Simulation summary

| compound | space group | method | n (λ = 589 nm, E at 45° to c) | n (λ = 589 nm, E at 41° to a) | index of refraction for b-polarized light (589 nm) |
|---|---|---|---|---|---|
| Cs2UI4F2 | C2/m | r2SCAN+U shifted to the HSE06 gap | 1.69 | 1.82 | 1.83 |